Simulation summary

- ZrTiGe2O8 (space group Immm): HSE (remark: doubtful: it includes the strain energy of another functional's geometry) energy of mixing from TiGeO4 and ZrGeO4 in the Cmmm structure 7.813 meV/atom